Crystal  Symmetry  System  Method  Remark  Result
In2GaSb3Te9  -  sheet  LDA  doubtful  CBM depth below vacuum 4.86 eV
Hf3ZrS8  P-3m1  Y substituting for Hf (site 1 of 2), 1 in 9  rVV10  -  cell length a 3.704 Å; unit-cell parameter c 23.14 Å; doped-site bond distance d_avg, averaged over the 6 nearest neighbours 2.705 Å; relative variation of the volume per atom 0.497 %